DFT results

Q: What does GGA-PBEsol give for Pb3ZnTe4 (R-3m)?
A: The density is 8.155 g/cm³, the mean distance to the nearest neighbour is 3.090 Å, the lattice constant a is 4.400 Å, the lattice constant c is 43.63 Å and the mean distance from the Te site to its 6 nearest neighbours is 3.128 Å.

Task: estimate the WC result for ordered PdGe0.5Si0.5 (Pmm2).
Answer: density of states within about 0.2 eV of the Fermi level 0.408 states/eV per atom and mean Fermi velocity 7.011 10⁵ m/s

Task: estimate the PET-MAD-S 1.6 (machine-learned potential) result for YScIn2N4 (R-3m) (R-3m order with 0% unlike pairs).
Answer: energy relative to the R3m order 2.842 meV/atom

Q: What does r²SCAN give for Cr3Co3Ir2 (P-6m2) (+1.6% biaxial strain in the (0001) plane, other dimensions held)?
A: The density of states within about 0.2 eV of the Fermi level is 1.061 states/eV per atom, the energy relative to the unstrained cell is 13.06 meV/atom and the mean in-plane stress, positive in tension is 10.67 GPa.

Task: estimate the GGA-PBE result for an ultrathin sheet of PbSnBr4.
Answer: lattice constant a 4.432 Å, lattice constant b 7.675 Å, mean distance to the nearest neighbour 3.039 Å and height between the outermost atoms 3.349 Å

Q: What does Stillinger-Weber (force field) give for CdHg3Se2Te2 (Pm) (remark: without LO-TO splitting)?
A: The highest zone-center phonon frequency is 230 cm⁻¹.

Q: What does DFT-LDA give for Zn2PH (P-6m2) (remark: without LO-TO splitting)?
A: The highest zone-center phonon frequency is 645 cm⁻¹.

Task: estimate the GGA-PBEsol result for TiTaAl2 (P4/mmm).
Answer: volume 16 Å³ per atom

Task: estimate the SevenNet-0 (machine-learned potential) result for Mn2CoNiP2 (R3m) (at 6 GPa).
Answer: volume 12 Å³ per atom

Q: What does SevenNet-0 (machine-learned potential) give for BaZrS2F2 (P4mm)?
A: The formation energy is -2.4 eV per atom.

Task: estimate the r²SCAN result for SnSi4C (P3m1) (-0.8% biaxial strain in the (0001) plane).
Answer: strain normal to the (0001) plane 0.346 %

Q: What does GGA-PBE give for Ti2N2O (Cmc21) (uniaxial strain ∥ [001]: -2%)?
A: The longest distance from N to its first shell of neighbours is 1.926 Å and the mean transverse strain is 0.648 %.

Task: estimate the GGA-PBEsol result for NiZn (P4/mmm) (on the lattice of PdZn).
Answer: density of states within about 0.2 eV of the Fermi level 0.383 states/eV per atom, mean Fermi velocity 6.158 10⁵ m/s and largest spin moment on one atom 0.000 μB

Task: estimate the GGA-PBE result for ordered Sn0.2Si0.8C (Imm2) (-4.5% biaxial (001) strain at constant perpendicular cell length) (remark: doubtful).
Answer: energy relative to the unstrained cell 73.75 meV/atom

Q: What does vdW-DF-cx give for NiCu2Al (R-3m) (uniaxial strain ∥ [0001]: +2.25%)?
A: The density of states within about 0.2 eV of the Fermi level is 0.613 states/eV per atom, the mean Fermi velocity is 4.468 10⁵ m/s, the energy relative to the unstrained cell is 4.341 meV/atom and the uniaxial stress, positive in tension is 4.971 GPa.

Q: What does GGA-PBE give for theta-Al2O3 (C2/m) (+2.25% shear deformation between [001] and [010])?
A: The computed smallest direct gap is 4.736 eV.
As measured, unstrained Al2O3 (α, R-3c) has a band gap of 8.7 eV (single crystal).

Q: What does r²SCAN give for an ultrathin sheet of MoSSe (remark: doubtful)?
A: The electron affinity is 3.9 eV.

Q: What does MACE-MPA-0 (machine-learned potential) give for Mn3Co6Ga2Ge (P-3m1)?
A: The shear modulus (Hill average) is 91.17 GPa, the Young's modulus (Hill average) is 233.5 GPa, the elastic constant C11 is 338.8 GPa, the elastic constant C12 is 115.3 GPa, the elastic constant C13 is 79.60 GPa and the elastic constant C33 is 369.6 GPa.

Q: What does PET-OMat-S (machine-learned potential) give for ZrMoN2 (P-3m1)?
A: The bulk modulus is 259 GPa.

Task: estimate the GGA-PBE result for CoPd5Ge2Si (Pm).
Answer: density 9.512 g/cm³, mean distance to the nearest neighbour 2.461 Å, lattice constant a 6.652 Å, lattice constant b 3.460 Å, lattice constant c 6.673 Å and β of the conventional cell 119.7 °

Q: What does LAK give for VTaO4 (I-4m2) ((110)-plane biaxial strain: -3%)?
A: The net magnetic moment is 0.3 μB per atom.

Task: estimate the GGA-PBE result for MnFeCo6 (Fm-3m).
Answer: formation energy 0.1 eV per atom

Task: estimate the MACE-MPA-0 (machine-learned potential) result for Zr5TiN6 (C2/m).
Answer: volume 12 Å³ per atom

Task: estimate the GGA-PBEsol result for Cu3Sn (P-6m2) (remark: doubtful).
Answer: mean Fermi velocity 7.522 10⁵ m/s

Task: estimate the GGA-PBE result for ordered HfS1.25Se0.5Te0.25 (Cm).
Answer: volume 25 Å³ per atom

Task: estimate the rev-vdW-DF2 result for TaSn2S6 (P-3m1) (at 3 GPa).
Answer: density of states within about 0.2 eV of the Fermi level 0.225 states/eV per atom

Task: estimate the PET-OMAD-S (machine-learned potential) result for Pb3CdSnS5 (I4mm).
Answer: lowest optical phonon at the zone centre (negative if imaginary) -59.86 cm⁻¹

Task: estimate the GGA-PBEsol result for GaP (R-3m) (+1% biaxial (11-20) strain at constant perpendicular cell length) (remark: doubtful).
Answer: static dielectric constant 14
Experiment gives unstrained GaP (cubic, F-43m) a static permittivity of 11.1.

Task: estimate the PET-MAD-S 1.6 (machine-learned potential) result for Mg2LaTe3F (P-6m2) (remark: without LO-TO splitting).
Answer: highest zone-center phonon frequency 279 cm⁻¹

Task: estimate the GGA-PBEsol result for ThSi (P63/mmc) (starting prototype: NiAs).
Answer: longitudinal speed of sound in a polycrystal 3.763 km/s, transverse speed of sound in a polycrystal 1.796 km/s and elastic Debye temperature 199.9 K

Task: estimate the GGA-PBE result for stannite Cu2HgSnSe4.
Answer: density 6.170 g/cm³, mean distance to the nearest neighbour 2.504 Å, lattice constant a 5.942 Å, lattice constant c 11.62 Å and mean distance from the Hg site to its 4 nearest neighbours 2.721 Å
Measurements on Cu2HgSnSe4 (I-42m) find a density of 6.514 g/cm³ (tetragonal, calculated from lattice parameters, X-ray) and a = 5.818 Å (tetragonal).

Task: estimate the MACE-MPA-0 (machine-learned potential) result for Ge2SiN4 (I-42d) (+2% biaxial strain in the (001) plane).
Answer: energy relative to the unstrained cell 8.041 meV/atom and mean in-plane stress, positive in tension 5.880 GPa